DFT results

Q: What does r²SCAN with semicore states give for an O atom (bonded to 2 In, 1 Ga and 1 Zn at 1.93 to 2.21 Å) in amorphous oxide with a metal composition of In:Ga:Zn = 2:3:1 (defect-free, quenched sample 3) (remark: such values missed their lab check; a learned potential made the glass)?
A: The ¹⁷O C_Q is 2.32 MHz.

Task: estimate the LAK on r²SCAN geometries result for an O atom (bonded to 4 In; 3.01 Å from the defect) at interstitial H (charge -1; as a hydroxyl; nearest metals In at 2.5 Å, In at 2.7 Å, In at 2.8 Å, Ga at 2.8 Å and Ga at 2.9 Å) in amorphous In-Ga-Zn oxide (In:Ga:Zn = 10:1:1) (remark: such values missed their lab check; a learned potential made the glass; it may ionize in a larger cell; metals trap two of the electrons, and in HSE06 such forms are almost never as stable as charge +1).
Answer: ¹⁷O C_Q -2.90 MHz

Q: What does r²SCAN with semicore states give for an O atom (bonded to 3 Ga at 1.86 to 1.92 Å) in amorphous Ga-Zn oxide (Ga:Zn = 2:1) (defect-free, quenched sample 8) (remark: such values missed their lab check; a learned potential made the glass)?
A: The ¹⁷O C_Q is 6.29 MHz.

Task: estimate the r²SCAN result for an O atom (bonded to 1 In and 2 Zn; 3.27 Å from the defect) at an O vacancy holding two H (charge +2; as one H on metal and a hydroxyl; the missing O was bonded to 3 In and 1 Zn; nearest metals In at 2.1 Å, In at 2.1 Å, Zn at 2.5 Å, In at 2.6 Å and Zn at 3.2 Å) in amorphous oxide with a metal composition of In:Ga:Zn = 2:1:3 (remark: such values missed their lab check; a learned potential made the glass).
Answer: ¹⁷O C_Q 4.09 MHz and EFG tensor asymmetry 0.82

Q: What does r²SCAN with semicore states give for an O atom (bonded to 2 In and 1 Ga at 1.80 to 2.20 Å) in amorphous indium gallium oxide with an atomic In:Ga ratio of 1:2 (defect-free, quenched sample 4) (remark: such values missed their lab check; a learned potential made the glass)?
A: The ¹⁷O C_Q is 3.28 MHz.

Q: What does HSE06 on r²SCAN geometries give for an O atom (bonded to 3 In; 2.68 Å from the defect) at an O vacancy holding one H (charge +1; as H on metal; the missing O was bonded to 4 In; nearest metals In at 2.3 Å, In at 2.4 Å, In at 2.5 Å, In at 2.6 Å and In at 3.5 Å) in In2O3 in the amorphous state (remark: such values missed their lab check; a learned potential made the glass)?
A: The ¹⁷O C_Q is 4.58 MHz.

Q: What does LAK on r²SCAN geometries give for an O atom (bonded to 2 In and 1 Ga; 3.88 Å from the defect) at interstitial H (charge -1; as a hydroxyl; nearest metals Ga at 2.6 Å, In at 2.6 Å, In at 2.6 Å, Ga at 3.1 Å and In at 3.2 Å) in amorphous indium gallium oxide with an atomic In:Ga ratio of 1:1 (remark: such values missed their lab check; a learned potential made the glass; it may ionize in a larger cell; metals trap two of the electrons, and in HSE06 such forms are almost never as stable as charge +1; includes a lasting rearrangement of the glass)?
A: The ¹⁷O C_Q is 4.17 MHz.

Task: estimate the LAK on r²SCAN geometries result for an O atom (bonded to 1 In, 1 Ga and 2 Zn at 1.88 to 2.38 Å) in amorphous In-Ga-Zn oxide (In:Ga:Zn = 3:2:1) (defect-free, quenched sample 6) (remark: such values missed their lab check; a learned potential made the glass).
Answer: ¹⁷O C_Q -2.90 MHz

Task: estimate the LAK on r²SCAN geometries result for an O atom (bonded to 4 Zn; 2.87 Å from the defect) at an O vacancy holding two H (charge 0; as two H on metals; the missing O was bonded to 1 In, 1 Ga and 2 Zn; nearest metals In at 2.1 Å, Zn at 2.1 Å, Zn at 2.1 Å, Ga at 2.5 Å and Zn at 3.4 Å) in amorphous oxide with a metal composition of In:Ga:Zn = 1:1:2 (remark: such values missed their lab check; a learned potential made the glass).
Answer: ¹⁷O C_Q 2.09 MHz

Q: What does LAK on r²SCAN geometries give for an O atom (bonded to 3 In; 2.95 Å from the defect) at interstitial H (charge -1; as H on metal; nearest metals In at 1.9 Å, In at 1.9 Å, In at 2.3 Å, In at 3.0 Å and Zn at 3.6 Å) in amorphous indium zinc oxide with an atomic In:Zn ratio of 5:1 (remark: such values missed their lab check; a learned potential made the glass; usually not the lowest form at this charge)?
A: The ¹⁷O C_Q is 4.13 MHz.

Task: estimate the r²SCAN result for an O atom (neighbours Zn at 1.86 Å (which has 4 O), Zn at 1.91 Å (5 O), In at 2.04 Å (5 O); H at 2.17 Å; 2.16 Å from the defect) at an O vacancy with one H 2.5 Å away (charge -1; as H on metal; the missing O was bonded to 1 In and 3 Zn; the metals nearest to the vacant site are Zn at 1.5 Å, Zn at 1.7 Å, In at 2.1 Å, Zn at 2.1 Å and Zn at 3.1 Å) in amorphous In-Zn oxide (In:Zn = 1:3) (remark: such values missed their lab check; a learned potential made the glass; it may ionize in a larger cell; metals trap two of the electrons, and in HSE06 such forms are almost never as stable as charge +1).
Answer: ¹⁷O C_Q 4.52 MHz and EFG tensor asymmetry 0.36

Q: What does LAK on r²SCAN geometries give for an O atom (neighbours Ga at 1.85 Å (which has 4 O), Ga at 2.00 Å (6 O), Zn at 2.04 Å (4 O), Zn at 2.18 Å (3 O); 2.87 Å from the defect) at an O vacancy (charge 0; the missing O was bonded to 1 Ga and 2 Zn; nearest metals Zn at 1.4 Å, Ga at 1.7 Å, Zn at 1.9 Å, Ga at 3.1 Å and Ga at 3.4 Å) in amorphous gallium zinc oxide with an atomic Ga:Zn ratio of 1:1 (remark: such values missed their lab check; a learned potential made the glass; the sign means little, as η is near 1)?
A: The ¹⁷O C_Q is 2.41 MHz and the EFG tensor asymmetry is 0.94.

Q: What does LAK on r²SCAN geometries give for an O atom (bonded to 2 Ga and 1 Zn; to 3 Ga without the defect; 4.00 Å from the defect) at an O vacancy (charge 0; the missing O was bonded to 1 In, 1 Ga and 1 Zn; nearest metals In at 2.3 Å, Zn at 2.3 Å, Ga at 2.6 Å, Ga at 2.6 Å and Zn at 3.2 Å) in amorphous oxide with a metal composition of In:Ga:Zn = 1:4:1 (remark: such values missed their lab check; a learned potential made the glass; it may ionize in a larger cell; includes a lasting rearrangement of the glass)?
A: The ¹⁷O C_Q is 5.00 MHz.

Task: estimate the LAK on r²SCAN geometries result for an O atom (bonded to 1 In and 3 Zn; 2.64 Å from the defect) at an O vacancy holding one H (charge -1; as H on metal; the missing O was bonded to 4 Zn; nearest metals Zn at 1.7 Å, Zn at 1.8 Å, Zn at 2.3 Å, Zn at 3.2 Å and Zn at 3.4 Å) in amorphous indium zinc oxide with an atomic In:Zn ratio of 1:2 (remark: such values missed their lab check; a learned potential made the glass; it may ionize in a larger cell; metals trap two of the electrons, and in HSE06 such forms are almost never as stable as charge +1; includes a lasting rearrangement of the glass).
Answer: ¹⁷O C_Q 3.73 MHz

Task: estimate the r²SCAN result for an O atom (bonded to 2 Ga and 1 Zn; 2.77 Å from the defect) at an O vacancy holding one H (charge -1; as H on metal; the missing O was bonded to 3 Ga; nearest metals Ga at 1.5 Å, Ga at 1.5 Å, Ga at 1.8 Å, Ga at 3.3 Å and Ga at 3.5 Å) in amorphous gallium zinc oxide with an atomic Ga:Zn ratio of 5:1 (remark: such values missed their lab check; a learned potential made the glass; metals trap two of the electrons).
Answer: ¹⁷O C_Q 5.46 MHz and EFG tensor asymmetry 0.49

Task: estimate the LAK on r²SCAN geometries result for an O atom (bonded to 1 In and 3 Zn; 3.73 Å from the defect) at two interstitial H from a split H2 (charge 0; as one H on metal and a hydroxyl; the metals nearest to either H are Zn at 1.7 Å, In at 2.1 Å, In at 2.6 Å, In at 2.8 Å and In at 2.9 Å) in amorphous indium zinc oxide with an atomic In:Zn ratio of 2:1 (remark: such values missed their lab check; a learned potential made the glass).
Answer: ¹⁷O C_Q -1.03 MHz